| formula | case | theory | remark | result |
|---|---|---|---|---|
| hydrolytic cleavage of the silicon–oxygen bond of the SiO2 model compound SiF3-OSi(OSiH3)3 by H3O⁺ in aqueous acid | plus 3 explicit H2O, etchant conc. 1 M, proceeding associatively | LC-ωPBE-D3(BJ)/SMD//B3LYP-D4 | this method missed its lab check; probably too high, as the hydronium must stay beside the bond | ΔG‡ of TS4 (Si–O bond scission) measured from the separated reactants at 25 °C 67.0 kJ/mol; ΔG(separated reactants → product complex) at 25 °C 53.8 kJ/mol |
| gaseous TaF | name: tantalum monofluoride | ωB97X-D3(BJ) | - | Hirshfeld charge on Ta 0.19 e; Hirshfeld charge on F -0.19 e; Hirshfeld spin density on Ta 2.00; Hirshfeld spin density on F 0.00 |
| thermal ALD, film: Mo3Si, starting surface: Mo3Si(110), Si-terminated, pulse sequence: MoCl5, SiH4, H2 | doses: 10 Pa for 2 s then 100 Pa for 10 s then 100 Pa for 10 s, with 5 s purges | a mean-field microkinetic model on RPBE//rev-vdW-DF2 (worse than guessing on published processes) | this model missed its lab check; some by-products' volatility is assumed; etching; that may be false, as this functional puts deposition too far uphill; the amount may depend on the film's assumed reach | net growth per cycle (GPC) of Mo at 200 °C -0.99 atoms/nm²; net growth per cycle (GPC) of Si at 200 °C -0.33 atoms/nm²; net growth per cycle (GPC) of Mo at 300 °C -11 atoms/nm²; net growth per cycle (GPC) of Si at 300 °C -3.8 atoms/nm²; net growth per cycle (GPC) of Mo at 400 °C -11 atoms/nm²; net growth per cycle (GPC) of Si at 400 °C -3.8 atoms/nm² |
| bare (110) face of tungsten | reaction HfCp2Me2 → Hf(C5H5)2Me* + Me* (HfCp2Me2 = bis(cyclopentadienyl)dimethylhafnium) at a full inhibitor layer of (dimethylamino)trimethylsilane (bound by SiMe3(NMe2) → SiC5H14N* + ½ H2; 2.0 per nm²), less one molecule per cell,, 1.48 nm² slab cell, gas phase at 10 Pa | transition-state theory on rev-vdW-DF2//r2SCAN+rVV10 | not checked against measurements; the product can fall back, so it assumes a further step that takes 1 s; with estimated vibrations | base-10 logarithm of the per-site net rate in s⁻¹ at 150 °C, assuming no competing reactions 4.1; base-10 logarithm of the per-site net rate in s⁻¹ at 250 °C, assuming no competing reactions 3.2; base-10 logarithm of the per-site net rate in s⁻¹ at 350 °C, assuming no competing reactions 0.1 |